NiPdGe2(100) (space group Pmn21), 5.3 Å thick film by r²SCAN → E_vac − EF 4.46 eV
PdNiSi2(010) (space group Pmn21), 16.1 Å thick film by LDA → E_vac − EF 5.02 eV
platinum digermanide(010) (space group Pnnm), 6.2 Å thick film by LDA → E_vac − EF 4.84 eV
ZrAgZnC2(100) (space group I-4m2), 6.1 Å thick film by PBE → E_vac − EF 3.58 eV
ScAg2 (space group I4/mmm), (110) surface, 7.6 Å film by r²SCAN → E_vac − EF 4.04 eV
TiVO4(100) (space group P-421m), 4.6 Å thick film by vdW-DF-cx → E_vac − EF 5.02 eV
ordered Zr0.5Hf0.5C(10-10) (space group R-3m), 4.7 Å thick film by PBEsol → E_vac − EF 3.90 eV
nickel monosilicide(010) (space group Pmmn), 6.5 Å thick film by LDA → E_vac − EF 4.95 eV [observed: NiSi (Pnma): work function = 4.7 eV]
NiPt (space group P-6m2), (11-20) surface, 9.5 Å film by PBE → E_vac − EF 4.94 eV
PdNb2Se3S3, 2D sheet by r²SCAN (remark: doubtful) → E_vac − EF 5.27 eV
HfWO4(100) (space group Pmn21), 7.6 Å thick film by PBE → E_vac − EF 2.90 eV
SbVTe4(100) (space group Pmn21), 7.2 Å thick film by PBE → E_vac − EF 4.63 eV